ZnMgSeS (P1), at the lattice parameters of MgCdSeS by r2SCAN meta-GGA (remark: without LO-TO splitting) => highest optical phonon frequency at Γ 301 cm⁻¹
VHfN₂ (I4₁/amd) by SevenNet-0 (machine-learned potential) (remark: not the ground state) => lowest Γ-point phonon frequency excluding acoustic modes (imaginary reported as negative) 93.27 cm⁻¹